Simulation summary

- O_i in an m-HfO2(010) stack between TiN(001) electrodes with 3.7 O/nm² in excess, 2.3 angstrom beneath interface no. 1 within the electrode, 9.4×10¹³ per square centimetre: PBEsol (remark: one site in one model; the defect moves or rebonds away from this site) atoms-in-molecules (AIM) net charge on the oxygen atom -1.33 e
- Al7BN8 in Cm, interstitial O, alloy with ordered site occupancies: r2SCAN Bader charge of the O atom in charge state -2 -1.81 e
- alpha-GeTe, O-for-Te substitution: r²SCAN+rVV10 (remark: this charge state isn't settled) Bader charge of the O atom in charge state -2 -1.28 e
- O in place of N in the a-SiO2 stack between TiN(001) electrodes, with an added 1.7 O/nm², interface 1, electrode-side interfacial plane, coordination 5 Ti, 8.6×10^13 cm^-2: PBEsol (remark: one site in one model) atoms-in-molecules (AIM) net charge on the oxygen atom -1.34 e
- substitutional O_N in a TiN(111)/o-Hf0.5Zr0.5O2/TiN(111) stack, 3.5 Å deep in the electrode from interface 1, site with 6 Ti nearest neighbours, areal density 6.3×10¹³ cm⁻²: LAK (remark: one site in one model) atoms-in-molecules (AIM) net charge on the oxygen atom -1.47 e
- interstitial O in a stack of orthorhombic Hf0.5Zr0.5O2 between W(001) electrodes with 6.0 more O per nm², 3.0 angstrom beneath interface no. 1 within the electrode, 7.5×10¹³ per square centimetre: PBEsol (remark: one site in one model) atoms-in-molecules (AIM) net charge on the oxygen atom -1.27 e
- O interstitial in an electrode/dielectric/electrode stack of (001)-oriented monoclinic HfO2 between TaN(001), 3.4 angstrom beneath interface no. 1 within the electrode, 7.5×10¹³ per square centimetre: HSE06 (remark: one site in one model; unstable Bader basins) atoms-in-molecules (AIM) net charge on the oxygen atom -1.32 e
- bare GaN(11-20) surface, neutral O atom on N's site, periodic surface cell, 1.14 nm²: r²SCAN+rVV10 Bader charge of the O atom (in the top atomic layer) -1.32 e, Bader charge of the O atom (in the third atomic layer) -1.35 e, Bader charge of the O atom (in the fourth atomic layer) -1.35 e, Bader charge of the O atom (in the fifth atomic layer) -1.35 e
- O on N's site in a stack of monoclinic ZrO2(010) between TiN(001) electrodes with 5.5 more O per nm², 4.3 Å inside the electrode from interface 1, at a site bonded to 6 Ti, 9.2×10¹³ per cm²: PBEsol (remark: one site in one model) atoms-in-molecules (AIM) net charge on the oxygen atom -1.40 e
- interstitial O in an W(110)-electroded amorphous Al2O3 stack with an areal O excess of 6.2 nm⁻², 3.3 angstrom beneath interface no. 1 within the electrode, 8.8×10¹³ per square centimetre: LAK (remark: one site in one model; unstable Bader basins) atoms-in-molecules (AIM) net charge on the oxygen atom -1.36 e
- 4H-SiC in P63mc, O on C's site, on the 2b site with 4 Si neighbours at a mean 1.88 Å: r2SCAN Bader charge of the O atom in charge state +2 -1.69 e, Bader charge of the O atom in charge state +1 -1.72 e, Bader charge of the O atom in charge state 0 -1.77 e
- diamond cubic Si, interstitial O: r2SCAN (remark: may be far off, from a poor partition) Bader charge of the O atom in charge state 0 -1.70 e